Calculated properties

r2SCAN+rVV10 shifted to the HSE06 gap predicts that triclinic C6H6I2N2O (P-1) has a n(0) of 2.07, a clamped-ion dielectric permittivity ε(∞) of 4.28, a n at 589 nm of 2.21, a long-wavelength Δn of 0.882, a Δn at 589 nm of 1.118 and a direct absorption onset at α = 1 μm⁻¹ of 3.11 eV.